DFT results

Task: estimate the ωB97X-D3(BJ) result for the homogeneous gas reaction Ti(CH$_{3}$)Cl$_{3}$ + SiF$_{2}$ → Ti(SiF$_{2}$CH$_{3}$)Cl$_{3}$ (bond insertion).
Answer: reacting Ti-C bond length in reactant 1 2.01 angstrom, Mayer bond order (MBO) of the reactive Ti–C bond in the first reactant 1.20 and Ti Hirshfeld charge (first reactant) 0.45 e